Simulation summary

Task: estimate the DD-RSH-CAM result for a neutral Al-site vacancy (VAl) (site 1 of 2) in Sr3Al2Hf3O12 (space group R3, No. 146) (40 atoms per supercell).
Answer: calculated gap between filled and empty levels 4.373 eV, net spin moment of the cell 3 μB and largest spin moment on one atom 0.838 μB

Q: What does DFT-LDA give for ordered In0.8Al0.1Ga0.1P0.4Sb0.6 (space group C2, No. 5) (remark: doubtful: it includes the strain energy of another functional's geometry)?
A: The energy of formation is -0.1 eV per atom.

Q: What does DFT (PBEsol) give for TaNbAs4 (space group P1)?
A: The calculated band gap is 0.0 eV.

Q: What does r2SCAN+SOC give for a neutral C-site vacancy (VC) (next to 2 Hf and 4 Ti) in ordered Hf0.2Ti0.8C (space group C2/m, No. 12) (30 atoms per supercell, pure elements as reference) (remark: doubtful: it includes the strain energy of another functional's geometry)?
A: The defect formation energy is 1.0 eV.

Q: What does optPBE-vdW give for Sc2CoPt3Si4 (space group P-4m2, No. 115)?
A: The density of states within about 0.4 eV of the Fermi level is 0.505 states/eV per atom.

Q: What does r2SCAN meta-GGA give for Ba4PdZn3 (space group Pmm2, No. 25)?
A: The lattice constant a is 4.708 Å, the lattice constant b is 4.781 Å and the lattice constant c is 12.31 Å.

Task: estimate the DFT (PBEsol) result for SrCuZn3 (space group C2/c, No. 15).
Answer: density of states within about 0.4 eV of the Fermi level 0.524 states/eV per atom

Q: What does DFT (PBEsol) give for a (11-20) slab of Ti2RhC (space group R-3m, No. 166) (8.9 Å thick film)?
A: The surface energy is 2.6 J/m².